r2SCAN with half a core hole run on amorphous InGaZnO4 quenched at 3 K/ps, O atom (neighbours Ga at 1.94 Å (which has 5 O), Zn at 2.01 Å (4 O), In at 2.06 Å (4 O); 2.79 Å from the defect) at an O vacancy (charge 0; the missing O was bonded to 1 Ga and 2 Zn; nearest metals Ga at 1.4 Å, Zn at 1.8 Å, Zn at 1.9 Å, Ga at 2.9 Å and Ga at 3.0 Å) (remark: such values missed their lab check; a learned potential made the glass) finished: ΔE_onset (O K-edge XAS, relative to the same atom without the defect) = -0.94 eV, O K-edge XAS centroid shift vs. the same atom in the defect-free structure = 0.09 eV